With PBEsol+DMFT, we obtain for Mg2 Sn1 Ti1 (#123) a largest lasting moment of a d shell in the paramagnet of 0.678 μB, a largest instantaneous moment of a d shell of 1.883 μB and a mass enhancement of the quasiparticles of 1.603.
With PBEsol+DMFT, we obtain for manganese thiogallate (#82) (+3% biaxial strain in the (001) plane) a largest lasting moment of a d shell in the paramagnet of 4.799 μB and a largest instantaneous moment of a d shell of 4.820 μB.
With PBEsol+DMFT, we obtain for Sr2MnPbTe4 (P2/m) a largest lasting moment of a d shell in the paramagnet of 4.874 μB and a largest instantaneous moment of a d shell of 4.887 μB.
With PBEsol+DMFT, we obtain for Fe1 Ni2 Te4 (#12) (at 7.5 GPa) a largest lasting moment of a d shell in the paramagnet of 0.432 μB, a largest instantaneous moment of a d shell of 1.690 μB and a mass enhancement of the quasiparticles of 1.352.
With PBEsol+DMFT, we obtain for Nb1 Ta8 Zr1 (#2) a largest lasting moment of a d shell in the paramagnet of 0.149 μB, a largest instantaneous moment of a d shell of 1.740 μB and a mass enhancement of the quasiparticles of 1.012.
With PBEsol+DMFT, we obtain for Mo1 S4 Se2 Ti2 (#187) a largest lasting moment of a d shell in the paramagnet of 0.039 μB, a largest instantaneous moment of a d shell of 1.454 μB and a mass enhancement of the quasiparticles of 1.074.
Calculations on C1 Mo2 Si2 Sr1 (#123) with PBEsol+DMFT yield a largest lasting moment of a d shell in the paramagnet of 0.167 μB, a largest instantaneous moment of a d shell of 1.724 μB and a mass enhancement of the quasiparticles of 1.148.
Calculations on Al2 Co1 Fe1 (#225) (at 15 GPa) with PBEsol+DMFT yield a largest lasting moment of a d shell in the paramagnet of 0.267 μB, a largest instantaneous moment of a d shell of 1.580 μB and a mass enhancement of the quasiparticles of 1.375.
Calculations on Co1 Pt1 Rh2 (#119) with PBEsol+DMFT yield a largest lasting moment of a d shell in the paramagnet of 1.348 μB, a largest instantaneous moment of a d shell of 1.843 μB and a mass enhancement of the quasiparticles of 2.337.
Calculations on Al1 Ru1 Ti1 (#63) with PBEsol+DMFT yield a largest lasting moment of a d shell in the paramagnet of 0.124 μB, a largest instantaneous moment of a d shell of 1.581 μB and a mass enhancement of the quasiparticles of 1.124.
Calculations on Hf2NbSe2Te4 (P3m1) with PBEsol+DMFT yield a largest lasting moment of a d shell in the paramagnet of 0.298 μB, a largest instantaneous moment of a d shell of 1.787 μB and a mass enhancement of the quasiparticles of 1.134.
With PBEsol+DMFT, we obtain for Co1 Cu2 Ni3 (#156) a largest lasting moment of a d shell in the paramagnet of 1.027 μB, a largest instantaneous moment of a d shell of 1.683 μB and a mass enhancement of the quasiparticles of 2.316.
With PBEsol+DMFT, we obtain for GaNbO4 (P2/c) a largest lasting moment of a d shell in the paramagnet of 0.051 μB and a largest instantaneous moment of a d shell of 1.350 μB.
Calculations on Ni2 Si3 (#139) with PBEsol+DMFT yield a largest lasting moment of a d shell in the paramagnet of 0.037 μB, a largest instantaneous moment of a d shell of 0.954 μB and a mass enhancement of the quasiparticles of 1.112.
With PBEsol+DMFT, we obtain for Cu2 O1 S1 (#69) a largest lasting moment of a d shell in the paramagnet of 0.028 μB, a largest instantaneous moment of a d shell of 0.638 μB and a mass enhancement of the quasiparticles of 1.027.
Calculations on L10 MnPd (#123) (+1% uniaxial strain along [001]) with PBEsol+DMFT yield a largest lasting moment of a d shell in the paramagnet of 3.965 μB and a largest instantaneous moment of a d shell of 4.048 μB.